DFT results

At the HSE06 on r2SCAN geometries level, a hydroxyl's O at an O vacancy holding two H (charge +2) in amorphous In-Zn oxide (In:Zn = 5:1) (remark: such values missed their lab check; a learned potential made the glass; some sites include a lasting rearrangement of the glass) shows a ¹⁷O C_Q magnitude (mean of 7 sites) of 5.23 MHz, a ¹⁷O C_Q magnitude (min of 7 sites) of 3.56 MHz, a ¹⁷O NMR quadrupolar coupling magnitude abs(C_Q), highest of 7 sites of 6.14 MHz and a 1σ scatter of absolute ¹⁷O C_Q values over 7 sites of 1.10 MHz.

At the r2SCAN+rVV10 level, a shorted capacitor of wurtzite Al0.67Sc0.33N (0001) between Ti-ended TiN(111) electrodes (8 cation planes thick, ordered alloy with zigzag chains of the rarer cation, rock-salt TiN strained to fit the film, abrupt single-domain model, polarized from bottom to top, with one N moved from the film's outermost layer into the electrode at the bottom interface, one per 55 Å², neutral cell, planes counted from the interface that the polarization points away from) (remark: not checked against measurements; the electrode is strained by up to 5.6%) shows a cation–anion polar displacement along the film normal in cation plane 1 of 0.65 angstrom, a cation–anion polar displacement along the film normal in cation plane 2 of 0.54 angstrom, a cation–anion polar displacement along the film normal in cation plane 3 of 0.53 angstrom, a cation–anion polar displacement along the film normal in cation plane 4 of 0.54 angstrom, a cation–anion polar displacement along the film normal in cation plane 5 of 0.54 angstrom and a cation–anion polar displacement along the film normal in cation plane 6 of 0.54 angstrom.

At the LAK on r2SCAN geometries level, an In atom (neighbours O at 2.12, 2.13, 2.15, 2.19, 2.36 and 2.53 Å; nearest metal In at 3.02 Å; 4.49 Å from the defect) at an O vacancy with one H 3.1 Å away (charge 0; as H on metal; the missing O was bonded to 2 In and 2 Ga; the metals nearest to the vacant site are Zn at 2.2 Å, In at 2.2 Å, In at 2.3 Å, In at 2.5 Å and Ga at 3.6 Å) in amorphous In-Ga-Zn oxide (In:Ga:Zn = 3:2:1) (remark: a learned potential made the glass; it may ionize in a larger cell; this form is never the stable one in HSE06) shows a s-orbital spin population in the atom's PAW sphere of 0.005 electrons, a p component of the local spin magnetization in the PAW sphere of 0.001 electrons and a spin-up minus spin-down d occupation in the atom's PAW sphere of 0.000 electrons.

According to r2SCAN+rVV10, the reaction PH2C(CH3)3(g) → PHC(CH3)3* + H* (dissociative adsorption; PHC(CH3)3 goes to the Ge rest atom and H to the Ge adatom) at an adatom and the nearest rest atom (bare Ge and bare Ge) on clean Ge(111)-2×2 with adatoms (1.66 nm² cell) (remark: not checked against measurements) has a precursor-state adsorption energy before reaction (negative = bound) of -0.82 eV and a product energy referenced to the separated reactants of -1.06 eV.